Simulation summary

KTaB2O6 (#31) by r²SCAN (remark: has imaginary modes; without LO-TO splitting) => highest zone-center phonon 1519 cm⁻¹
defect chalcopyrite HgAl2Te4 by r2SCAN+rVV10 (remark: without LO-TO splitting) => highest zone-center phonon 332 cm⁻¹
BaGe(BO3)2 (#148) by r²SCAN (remark: without LO-TO splitting) => highest zone-center phonon 1239 cm⁻¹
YBi12O20 (#197) by r²SCAN (remark: has imaginary modes; without LO-TO splitting) => highest zone-center phonon 585 cm⁻¹
FrCmCl4 (#2) by r2SCAN+rVV10 (remark: without LO-TO splitting) => highest zone-center phonon 263 cm⁻¹
half-Heusler VRuSb by r²SCAN (remark: without LO-TO splitting) => highest zone-center phonon 239 cm⁻¹
BaAu2SnSe4 (C2221) by r2SCAN+rVV10 (remark: without LO-TO splitting) => highest zone-center phonon 234 cm⁻¹
InSiS3 (P-31m) by r2SCAN+rVV10 (remark: without LO-TO splitting) => highest zone-center phonon 589 cm⁻¹
C2H8Li2N8O8 (#15) by r2SCAN+rVV10 (remark: without LO-TO splitting) => highest zone-center phonon 3598 cm⁻¹
titanium dioxide-II by r²SCAN (remark: without LO-TO splitting) => highest zone-center phonon 822 cm⁻¹; vs observed: TiO2 (rutile, P42/mnm): highest zone-centre phonon = 826 cm⁻¹ (single crystal, B2g mode)
V3S5 (#1) by r2SCAN+U (remark: without LO-TO splitting) => highest zone-center phonon 430 cm⁻¹
NdZnPO (#166) by r²SCAN (remark: without LO-TO splitting) => highest zone-center phonon 437 cm⁻¹